DFT results

Crystal; Space group; Case; Theory; Remark; Photon energy at which absorption reaches 1 per μm [eV]
Li4Re4O7SF16; Pm; gap: HSE06, wavelength: 589, thickness: 500; r²SCAN with independent particles and HSE06's gap, where absorption reaches 1 per μm; -; 3.04
Sr₃BN₃; P4/mmm, no. 123; gap: HSE06, wavelength: 589, thickness: 500; r²SCAN with independent particles and HSE06's gap, where absorption reaches 1 per μm; 0.55 eV above the gap; 1.88
Sr₂AlNbO₆; Fm3̄m, no. 225; gap: HSE06, wavelength: 589, thickness: 500; r²SCAN with independent particles and HSE06's gap, where absorption reaches 1 per μm; -; 4.74
CuAlSiTe₄; I4̄, no. 82; gap: HSE06, wavelength: 589, thickness: 500; r²SCAN+rVV10 with independent particles and HSE06's gap, where absorption reaches 1 per μm; by direct transitions alone, 0.38 eV above the indirect gap; 1.48
Mg₂Au₃PaO₆; C2/m, no. 12; gap: HSE06, wavelength: 589, thickness: 500; r²SCAN with independent particles and HSE06's gap, where absorption reaches 1 per μm; -; 2.99
BaCu₂S₂; C2/m, no. 12; gap: HSE06, wavelength: 589, thickness: 500; r²SCAN with independent particles and HSE06's gap, where absorption reaches 1 per μm; by direct transitions alone, 0.34 eV above the indirect gap; 2.02
ordered GaSb₀.₅P₀.₅; I4̄2d, no. 122; gap: HSE06, wavelength: 589, thickness: 500; r²SCAN+rVV10 with independent particles and HSE06's gap, where absorption reaches 1 per μm; by direct transitions alone, 0.22 eV above the indirect gap; 1.84
Li₂CaO₂; P3̄m1, no. 164; gap: G0W0, wavelength: 193, thickness: 500; r²SCAN with independent particles and G0W0's gap, where absorption reaches 1 per μm; -; 7.74
ZrSiO4; I41/amd; gap: HSE06, wavelength: 193, thickness: 500; r²SCAN with independent particles and HSE06's gap, where absorption reaches 1 per μm; by direct transitions alone, 0.32 eV above the indirect gap; 6.77
ThTeF₂; Pmmn, no. 59; gap: HSE06, wavelength: 500, thickness: 500; r²SCAN+D4 with independent particles and HSE06's gap, where absorption reaches 1 per μm; by direct transitions alone, 0.15 eV above the indirect gap; 2.26
Be₂PoTe; P3m1, no. 156; gap: HSE06, wavelength: 589, thickness: 500; r²SCAN+rVV10 with independent particles and HSE06's gap, where absorption reaches 1 per μm; by direct transitions alone, 0.52 eV above the indirect gap; 3.07
Sr₂ZnO₂Cl₂; I4/mmm, no. 139; gap: HSE06, wavelength: 589, thickness: 500; r²SCAN with independent particles and HSE06's gap, where absorption reaches 1 per μm; by direct transitions alone, 1.98 eV above the indirect gap; 5.35